HSE06 gives a pair made of a P substitutional on C and a vanadium substitutional on Si in 4H-SiC (4H polytype, charge 0, spin 1, on the quasi-cubic site of C and the quasi-cubic site of Si, about C3v symmetry, nucleus: V with 4 C at 1.99 to 2.47 Å and 1 P at 2.28 Å, part of the defect and with the most spin) (remark: transition-metal guests' couplings missed their lab check; the orbital term is left out, and may be large) a ⁵¹V isotropic HFCC of -77.8 MHz and a b(⁵¹V) (A∥ = a + 2b) of 41.1 MHz.